Simulation summary

alpha-quartz SiO$_2$ (space group P3$_2$21, No. 154), N replacing O paired with Ge replacing Si, global-minimum configuration found for each charge state
functional: HSE06
remark: the supercell may bias an open shell's anisotropy; not checked against measurements
variation in defect formation energy with Fermi level at the top of the valence band, charge state +1, isotropic volume change of -1.5%: 14 meV
variation in defect formation energy with Fermi level at the top of the valence band, charge state +1, isotropic volume change of +1.5%: -9 meV
strain-induced shift in formation energy under -2% in-plane biaxial strain on (001), q = +1, E$_F$ = E$_{VBM}$: 11 meV
strain-induced shift in formation energy under +2% in-plane biaxial strain on (001), q = +1, E$_F$ = E$_{VBM}$: 6 meV
ΔE$_{form}$ (-1% strain, uniaxial stress ∥ [100], q = +1, E$_F$ at VBM, most stable orientation): -7 meV
ΔE$_{form}$ (+1% strain, uniaxial stress ∥ [100], q = +1, E$_F$ at VBM, most stable orientation): -6 meV

ZnO, As replacing O, total spin moment of 0 μB in the +3 charge state and 1 μB in the +2 charge state
functional: r2SCAN
remark: it has rearranged away from the named sites; the same atoms are lower as another defect; a lower electronic state was found; one charge is never the lowest (negative U); such values missed their lab check
reorganization energy in charge state +3, from the optimized geometry of charge state +2: 1.24 eV

rhombohedral Bi2Te3 (space group R-3m), Zn on Bi's site
functional: DD-RSH-CAM
shortest Zn–Te separation, defect charge -1: 2.64 Å
zinc displacement from the lattice site in the -1 charge state: 1.18 Å

CH$_3$CH$_2$OH* → CH$_3$CHOH* + H* on Ir(111) at an hfac precoverage of 1.9 nm⁻², 1.61 nm² cell, hfac: hexafluoroacetylacetonate
functional: harmonic transition-state theory on rev-vdW-DF2
remark: this method missed its lab check on clean surfaces' barriers; the barrier may be too high, as the path starts above the reactants' lowest state
base-10 logarithm of the forward reaction rate constant in s⁻¹ at 200 °C: 3.7
base-10 logarithm of the forward reaction rate constant in s⁻¹ at 300 °C: 5.4
base-10 logarithm of the forward reaction rate constant in s⁻¹ at 400 °C: 6.6
log10 of the reverse rate constant in s⁻¹ at 300 °C, per site at unit coverages: 5.8

zinc-blende Si$_{0.5}$Ge$_{0.5}$, vacant Si site paired with P replacing Si, chemically ordered alloy, total spin moment of 1 μ_B in the -2 charge state and 0 μ_B in the -3 charge state
functional: HSE06
remark: the same atoms are lower as another defect
mass-weighted atomic displacement between the relaxed -2 and -3 charge states: 2.61 amu^½ Å
largest atomic displacement between the -2 and -3 charge states: 0.12 Å

CdSe (space group F-43m, No. 216), under (111)[1-10] shear, all other stress components relaxed
functional: r2SCAN
minimum eigenvalue of the acoustic tensor at 31.5% shear strain: 1.4 GPa

Ba- and Nb-codoped o-ZrO$_2$ (Pca2₁), Ba at 3.12% and Nb at 6.25% of the cation sublattice, σ = 0, Zr$_{29}$Nb$_2$BaO$_{64}$ SQS (one configuration), homogeneous P reversal through Pbcm, O anions traversing the metal planes
functional: r2SCAN+rVV10
remark: not checked against measurements
ferroelectric switching energy barrier: 113.2 meV per formula unit
total energy change on polarization reversal with the dopant configuration frozen: -0.8 meV per formula unit
½ΔP on switching, c-axis component: 65.8 μC cm⁻²

GaN, Be interstitial defect paired with B replacing Ga, charge 0, C1 but nearly Cs symmetry, local vibrational mode: the 13th highest of 13, in a phonon gap
functional: r2SCAN
remark: its lab check passed, but had no case like this
¹¹B→¹⁰B isotope shift of the harmonic frequency for the defect's B atom: 1.1 cm⁻¹